DFT results

ferroelectric orthorhombic hafnium(IV) oxide, C-for-O substitution complexed with a Sc-for-Hf substitution (C(O)–Sc(Hf)), charge 0, spin 1/2, on the O site with 3 Hf at a mean 2.10 Å, about C1 symmetry, nucleus: Sc with 6 O at 2.05 to 2.31 Å and 1 C at 2.21 Å, part of the defect, 2.21 Å from the atom with the most spin | HSE06 hybrid DFT (remark: this charge is never the stable one; the electron may be partly the host's own) | Voronoi spin population of the atom 0.020 electrons | local p-channel spin population (PAW-sphere projection) 0.003 electrons | d-orbital spin population in the atom's PAW sphere 0.015 electrons